Computed values

Crystal & Space group & Case & Theory & Result & measured \\
\hline
tetragonal CaH$_2$ & P4$_2$/mnm, No. 136 & - & r2SCAN & density 1.49 g/cm³; formation energy ΔE$_{cp}$ relative to the most competing phases 125 meV/atom; cohesive energy 2.80 eV atom⁻¹ & CaH2 (Pnma): density 1.9 g/cm³ (298 K), cohesive energy 2.75 eV per atom \\
RbBaTiNbO6 & R3m & - & r2SCAN & modulus of rigidity (G) 35 GPa; modulus of elasticity 95 GPa & - \\
tetragonal Rb$_4$Mn$_3$ZrO$_2$F$_{10}$ & P4/mmm, No. 123 & - & PBEsol+U & static dielectric constant κ 27.1 & - \\
rhombohedral LiBeN & R3m, No. 160 & - & HSE06 & theoretical smallest direct band-gap energy E$_g$,dir 4.08 eV & - \\
tetragonal GeP & I4mm, No. 107 & - & r²SCAN, from the Fermi surface & ⟨ħω_p⟩ 8.21 eV & - \\
tetragonal TiNb$_4$O$_5$ & P4/mmm, No. 123 & - & PBEsol & volume per atom 12.0 Å3/atom & - \\
orthorhombic Pb$_2$MgMoO$_6$ & Pnma, No. 62 & - & r²SCAN+U with the gap of HSE06, with independent particles & film extinction coefficient at 248 nm 1.17; index of refraction of the film at 248 nm 2.48 & - \\
rhombohedral Sc$_2$B$_2$Se & R$\bar{3}$m, No. 166 & (01$\bar{1}$5) facet & r2SCAN & surface formation energy 0.97 J/m^2 & - \\
trigonal TaFe$_2$Ru$_9$Ga$_6$ & P$\bar{3}$1m, No. 162 & double counting: fixed, bands: r2scan, kelvin: 600 & r²SCAN+DMFT at 600 K with a fixed double counting, paramagnetic, with an assumed rate for phonons & electrical resistivity at 600 K from dynamical mean-field theory 154 uOhm cm & - \\
cubic CsReO$_4$ & F$\bar{4}$3m, No. 216 & - & PBE0 & net spin moment 0.00 μ_B/atom & - \\
Zn2SnSiN4 & Pmn21 & (010) surface & r2SCAN & ionization potential (IP) 5.39 eV & - \\
Co3NiSi8 & Pm-3m & - & r²SCAN, from the optical spectrum & Drude plasma frequency 5.96 eV & - \\
rhombohedral TmSiO & R$\bar{3}$m, No. 166 & - & r²SCAN with the gap of HSE06, with independent particles & film extinction coefficient at 365 nm 1.07; index of refraction of the film at 365 nm 3.66 & - \\
K2AgAlAs2 & Ibam & - & HSE06 & heat of formation -0.51 eV atom⁻¹ & - \\
rhombohedral TlYO$_2$ & R$\bar{3}$m, No. 166 & - & r²SCAN+rVV10 & heat of formation -2.62 eV atom⁻¹ & - \\
rhombohedral In$_6$WO$_{12}$ & R$\bar{3}$, No. 148 & - & HSE06 & heat of formation -1.72 eV atom⁻¹ & - \\